Calculations on triclinic SrFe2(P2O7)2 (space group P-1, No. 2) with r2SCAN+U yield a rms displacement along one axis at 0 K (Sr) of 0.048 Å, a rms displacement along one axis at 0 K (Fe) of 0.040 Å, a rms displacement along one axis at 0 K (P) of 0.040 Å and a rms displacement along one axis at 0 K (O) of 0.059 Å.
With r2SCAN+rVV10, we obtain for hexagonal MoTe2 a rms displacement along one axis at 0 K (Mo) of 0.034 Å and a rms displacement along one axis at 0 K (Te) of 0.035 Å.